## trigonal carborundum [P3m1, no. 156]
PBE results
ΔE relative to P63mc: 0.97 meV per atom